Q: What does HSE06 on r2SCAN+rVV10 geometries give for antipolar orthorhombic Pbca ZrO$_2$ with a lanthanum cation fraction of 6.25% and a compensating oxygen-vacancy concentration of 1.56% of O sites (polar-phase (111) in-plane lattice, ε$_∥$ = -2%, this phase in its lowest-energy epitaxial orientation, single quasirandom Zr$_{30}$La$_2$O$_{63}$ supercell) (remark: not checked against measurements)?
A: The energy relative to the polar Pca21 film is 5.2 meV per formula unit.

Q: What does r2SCAN+rVV10 give for the tetragonal (P42/nmc) phase of HfO$_2$ doped with Sc on 6.25% of cation sites, with 1.56% of the O sites vacant for charge compensation (polar-phase (001) in-plane lattice, ε$_∥$ = 0%, this phase in its lowest-energy epitaxial orientation, single quasirandom Hf$_{30}$Sc$_2$O$_{63}$ supercell) (remark: this method missed its lab check; the tetragonal cell is distorted, and is tetragonal only on average)?
A: The energy relative to the polar Pca21 film is 56.8 meV per formula unit.